DFT results

The reaction Si-O + NH3 → Si-NH2 + H-O of one molecule with one Si-O bond in densified SiO₂ glass (single typical site: bond length 1.62 Å, Si under attack with 4 O neighbors, departing O with 2 Si neighbors and a bond angle of 125°) was studied in PBE0-D3(BJ) on r²SCAN+rVV10 geometries (remark: the glass is a bond-switching model), where its calculated supercell bandgap at the Γ point prior to insertion of the molecule equals 8.25 eV, its calculated supercell band gap at Γ with the unreacted molecule nearby equals 7.48 eV and its calculated cell bandgap at the Γ point after the reaction equals 7.53 eV.
Within r²SCAN on HSE06 geometries, La on Hf's site next to Sn on Hf's site in monoclinic HfO2 (P21/c) (charge 0, spin 1/2, about C1 symmetry, nucleus: La with 7 O at 2.23 to 2.48 Å, part of the defect, 4.45 Å from the atom with the most spin) (remark: the isotropic part lacks core polarization) is found to have an isotropic part of the ¹³⁹La hyperfine tensor of 102 MHz and a ¹³⁹La dipolar hyperfine term A_dip (A∥ = A_iso + 2A_dip) of 27.2 MHz.